First-principles data

B3LYP-D4/C-PCM gives transition state 1 in the aqueous-phase Ge–Si scission of the SiGe model cluster Ge(SiH3)(OH)2-SiH3 by HCl (3 further explicit waters, etchant at 1 mol/L, its parts already together, direct path with no adduct; at this point: Ge-Cl forms and Ge-Si breaks) a distance between the central Ge and the leaving Si of 3.652 Å, a magnitude of the imaginary vibrational frequency of 35 1/cm, a d(Ge–Cl) of the forming bond of 2.199 Å and an angle between the incoming and leaving groups at the reaction center of 164 degrees.

r2SCAN+rVV10//rev-vdW-DF2 gives the surface reaction AlH(CH3)2(ads) + RuCl4(ads) → AlH(CH3)2Cl(ads) + RuCl3(ads) on Al-terminated RuAl(100) (remark: the same calculation in rev-vdW-DF2 missed its lab check) an activation energy relative to the separately adsorbed reactants of 0.51 eV.

TASK gives an interstitial H atom near the interface of a SiO2 layer on Si(110) (7.5 Å from interface 2 into the Si, q = +1: bonded to 2 Si, q = -1: bonded to 1 Si) (remark: one site in one model; the same calculation in HSE06 missed its lab check) an effective correlation energy U (negative for negative-U behavior), charge state 0 of -0.22 eV.

transition-state theory on HSE06-D3(BJ)//r2SCAN+rVV10 predicts that acetone adsorbed on amorphous Al2O3 film surface with an areal OH density of 7.2/nm² (10 Pa gas pressure, 1.11 nm² cell) (remark: not checked against measurements; includes a surface proton's move; one patch of a glass that a learned potential made; the slab has a lower form) has a log10 θ_mol,eq (fractional, non-reactive) at 250 °C of -4.0.

B3LYP-D4/C-PCM with no outer waters gives aqueous [WO3(H3SiO4)]⁻ (tetrahedral, singlet, ligand bound by 1 O, protonated at O ×3; ligand, in any protonation state: silicate) a bond distance d(O–H) for the H with the most positive atomic charge of 0.969 Å, a zero-point energy correction of 145.5 kJ mol⁻¹ and a ligancy of W of 4.

ωB97M-V//r2SCAN+rVV10 gives AsH3 on hydroxylated α-cristobalite SiO2(101) with 4.9 Q3 silanols per nm² (molecular adsorption, coverage 0.61 nm⁻²) (remark: the same calculation in r2SCAN+rVV10 missed its lab check) a binding energy to the surface (negative if bound) of -0.30 eV.

r2SCAN+rVV10 predicts that a 5-atom Ni cluster on bare GaN(10-10) (lowest flat-lying form) has a d_min(Ni-Ni) in the cluster of 2.29 Å, a nearest-neighbour distance to surface N of 1.85 Å, a Σq_Bader over the cluster atoms of 0.76 e, a Hirshfeld net spin population N↑ − N↓ of the cluster of 3.9 μ_B and a cluster–support adhesion energy, E_adh (gas-phase cluster fixed in the adsorbed geometry as reference, positive for binding) of 10.42 eV.

r2SCAN gives Fe on Hf's site in monoclinic HfO2 (space group P21/c) (net spin 5 μB at charge -1 and 4 μB at charge -2) (remark: the host also self-traps holes; such values missed their lab check) a luminescence band width at 0 K for capture of a hole by the defect with charge -2 of 0.51 eV.

a collision-limit estimate on ωB97M(2)//PBE0-D3(BJ) predicts that the gas-phase reaction MgCp2 → MgCp + Cp (remark: not checked against measurements) has a log10 of the upper limit to the high-pressure-limit rate constant (s⁻¹) at 200 °C of -17.1, a log10 of the upper limit to the high-pressure-limit rate constant (s⁻¹) at 300 °C of -10.7 and a log10 of the upper limit to the high-pressure-limit rate constant (s⁻¹) at 400 °C of -6.2.

r2SCAN predicts that an O atom (bonded to 3 In and 1 Zn at 1.98 to 2.40 Å) in amorphous In-Zn oxide (In:Zn = 1:3) (defect-free, quenched sample 1) (remark: such values missed their lab check; a learned potential made the glass) has a ¹⁷O QCC (C_Q) of -0.96 MHz and an electric field gradient asymmetry parameter of 0.19.

r2SCAN gives the Σ11 (332)[1-10] symmetric tilt grain boundary in rock-salt TaC (remark: not checked against measurements) a bulk cleavage energy on the grain boundary planes of 7.66 J/m^2.

rev-vdW-DF2 gives single Ir atom on freestanding 1H-NbS2 monolayer with one S vacancy in the top S layer (at the saddle point for penetration through the sheet) a distortion energy of the sheet of 2.81 eV.

RPBE//r2SCAN+rVV10 gives the reaction MoOCl4 → MoCl4* + O* on Ru(0001), with a quarter layer of O in hcp hollows (2×2) (1.01 nm² cell) (remark: not checked against measurements) a final-state energy with products adsorbed, relative to reactants at infinite separation of -0.55 eV.

HSE06 on r2SCAN geometries predicts that an O atom (bonded to 3 In and 1 Zn at 2.02 to 2.33 Å) in amorphous In-Ga-Zn oxide (In:Ga:Zn = 4:2:3) (defect-free, quenched sample 1) (remark: such values missed their lab check; a learned potential made the glass) has a ¹⁷O QCC (C_Q) of -1.92 MHz.

r2SCAN predicts that an O atom (bonded to 1 In and 2 Ga; 3.52 Å from the defect) at an O vacancy holding one H (charge -1; as H on metal; the missing O was bonded to 3 Ga; nearest metals Ga at 1.9 Å, Ga at 2.0 Å, Ga at 2.6 Å, Ga at 3.2 Å and Ga at 3.4 Å) in amorphous indium gallium oxide with an atomic In:Ga ratio of 1:5 (remark: not checked against measurements; a learned potential made the glass; metals trap two of the electrons, and in HSE06 such forms are almost never as stable as charge +1; without the cell's charged background, about 0.2 eV higher per unit of positive charge; with the core hole its sign may differ) has an O 1s binding energy shift without final-state effects, relative to the O average in the defect-free film of -0.43 eV and an O 1s BE shift (initial state only, same atom, defective minus pristine) of -0.09 eV.

HSE06 ΔSCF on r2SCAN geometries gives an O atom (of a hydroxyl; neighbours Zn at 1.97 Å (which has 6 O), Ga at 2.17 Å (5 O), In at 2.22 Å (5 O); H at 1.000 Å; 1.0 Å from the defect) at interstitial H (charge -1; as a hydroxyl; nearest metals Zn at 2.5 Å, Zn at 2.5 Å, Zn at 2.6 Å, Ga at 2.7 Å and In at 2.8 Å) in amorphous In-Ga-Zn-O (In:Ga:Zn = 1:1:2) (remark: a learned potential made the glass; metals trap two of the electrons, and in HSE06 such forms are almost never as stable as charge +1; includes a lasting rearrangement of the glass; without the cell's charged background, about 0.2 eV higher per unit of positive charge) an O 1s XPS binding energy shift vs. the mean over O atoms in the defect-free film of 0.32 eV.

B2GP-PLYP-D3(BJ)//ωB97X-D3(BJ) predicts that the gas-phase dissociative ionization e⁻ + dmbd → CH3C(CH2)C(CH2)2 + H⁺ + 2 e⁻ (parent molecule: 2,3-dimethyl-1,3-butadiene) (remark: this method's mean absolute error is over its lab check's limit) has a thermodynamic threshold energy at 0 K of 17.38 eV.

LDA gives tetragonal (P42/nmc) ZrO2 with Ga on 6.25% of the cation sites and Nb on 6.25% of the cation sites (stress-free, one quasi-random Zr28Ga2Nb2O64 cell) (remark: not checked against measurements; the cell is held, and may deform if free) an orientationally averaged ε∞ of 5.62.

r2SCAN-D4//PBE0-D3(BJ) predicts that the gas-phase reaction TiCp2Me2 → TiCpMe2 + Cp (remark: not checked against measurements) has an enthalpy of bond dissociation at 298 K of 320.8 kJ mol⁻¹.

HSE06 (relaxed in HSE06) + transition-state theory with r2SCAN prefactors predicts that hydrogen interstitial defect in a-In-Zn-O, In/Zn = 2/1 (average over samples) (remark: a learned potential made the glass; the activation energy is too high, to judge by measurements) has a common logarithm of the defect's diffusion coefficient in cm² s⁻¹, charge state +1, 100 °C of -18.8, a common logarithm of the defect's diffusion coefficient in cm² s⁻¹, charge state +1, 200 °C of -15.1, a common logarithm of the defect's diffusion coefficient in cm² s⁻¹, charge state +1, 300 °C of -12.7 and a common logarithm of the defect's diffusion coefficient in cm² s⁻¹, charge state +1, 400 °C of -11.0.

PBE0-D3(BJ)//ωB97X-D3(BJ) predicts that the gas-phase dissociative electron attachment e⁻ + Ru(OMe)3 → Ru(OMe)2⁻ + OCH3 (remark: not checked against measurements) has a thermodynamic threshold energy at 0 K of 1.33 eV.

scalar-relativistic CCSD(T) predicts that an isolated neutral Ne–Ta atom pair (head-on approach along the lowest potential curve found, at the stated c.m. energy) (remark: not checked against measurements; lacks spin-orbit coupling, which matters here) has a distance of closest approach at 1 eV of 2.047 Å, a distance of closest approach at 3 eV of 1.757 Å, a distance of closest approach at 10 eV of 1.470 Å, a distance of closest approach at 30 eV of 1.216 Å, a distance of closest approach at 100 eV of 0.939 Å and a distance of closest approach at 300 eV of 0.715 Å.

PBEsol predicts that cubic Li2CdGe (space group Fm-3m, cubic) (DFT-r2SCAN optimised crystal structure) (remark: the lattice has imaginary phonons at 295 K in one or more functionals) has a ρ₀λ figure of merit in the constant-mean-free-path approximation of 11.1 ×10⁻¹⁶ Ω m².

r2SCAN predicts that hexagonal ZrRhSn (space group P-62m, hexagonal) (DFT-r2SCAN optimised crystal structure) has a ballistic-limit conductance per cross-sectional area, current crossing the (0001) plane of 0.405 ×10¹⁵ S/m², a ballistic-limit conductance per cross-sectional area, current crossing the (10-10) plane of 0.0691 ×10¹⁵ S/m², a ballistic-limit conductance per cross-sectional area, current crossing the (11-20) plane of 0.0680 ×10¹⁵ S/m² and a ballistic-limit conductance per cross-sectional area, current crossing the (10-11) plane of 0.352 ×10¹⁵ S/m².